At the r2SCAN+rVV10 level, the etch step *AlF + *F → AlF2(g) (the Al is an adatom, and takes F from the terrace) on Al(111) with 8.2 F per nm² on its terrace (1.10 nm² cell) (remark: other bonds change too; the initial surface has a lower form; the open-shell product is less sure) shows a zero-point correction to the reaction energy to the separated products of -0.05 eV.
At the r2SCAN+rVV10 level, the reaction SiH2Cl* → SiH2* + Cl* (decomposition of an adsorbed fragment; the group's Cl moves to a surface Ge atom that is three or more bonds from its site, and its Si atom bonds to a surface Ge atom that is two bonds from its site) at the two atoms of one dimer (Ge-SiH2Cl and Sn-Cl) on (001)-(2×1) surface of Ge, clean away from the reaction site (slab model with a 2.56 nm² lateral cell) (remark: a state with two lone dangling bonds may have a lower, spin-polarized form; other bonds change too) shows a ΔZPE of reaction of -0.02 eV.
At the r2SCAN+rVV10 level, the etch step *AlF + *N + HF(g) + H2O(g) → *AlF-F + *N-H + H2O(g) (HF splitting its H-F bond over AlF and N, with H2O as the proton's relay) on AlN(0001), with three F for every four top Al atoms (N–Al = 1.91/1.93/1.94/1.95 Å for one N of the site before the step, 1.00 nm² supercell) (remark: other bonds change too; the polar slab has an unscreened field; the product isn't quite the equation's) shows a ZPE correction to the reaction energy (separated reactants → separated products) of 0.14 eV.
According to r2SCAN+rVV10, the etch step *WO + *O → WO2(g) (the W is an adatom, and takes O from the terrace) on W(110) + 0.9 O nm⁻² (terrace) (periodic surface cell, 1.13 nm² in area) has a zero-point correction to the reaction energy to the separated products of -0.04 eV.